1. Pd1 Pt1 Si4 V6 (Pm), on the lattice of PtPdNi6Si4: DFT-HSE06 mean density of states in a window of roughly ±0.4 eV centred on E_F 0.354 states/eV per atom
2. ordered Ta0.75Nb0.25N (Imm2): PET-OMat-S (machine-learned potential) enthalpy of formation -1.2 eV/atom
3. DyCu2Si2 (I4/mmm), +1% uniaxial strain along [001]: DFT-PBEsol mean ε_trans -0.306 %
4. Pd1 Ta4 (I4/m): HISS V/N 17 Å³ per atom
5. Co1 Ni8 Pt4 (C2/m): EAM (force field) Hill shear modulus 61.63 GPa, aggregate Young's modulus Y (VRH) 168.0 GPa, polycrystalline Poisson's ratio ν (Hill average) 0.363, speed of sound (longitudinal, polycrystalline) 4.492 km s⁻¹, v_t (polycrystal) 2.082 km s⁻¹, θ_D^el 307.0 K
6. Co3 Ru1 (P-6m2): mBEEF magnetic moment per atom 1.2 μB/atom
7. Co1 Ir2 Ni13 (P4/mmm): rev-vdW-DF2 mean density of states in a window of roughly ±0.4 eV centred on E_F 1.686 states/eV per atom, DOS spin polarization near E_F -42.38 %, maximum site-projected spin moment 1.707 Bohr magnetons
8. Ca1 F6 Ti1 (Fm-3m), -1% biaxial strain in the (001) plane: DFT-PBEsol calculated E_g (direct) 4.897 eV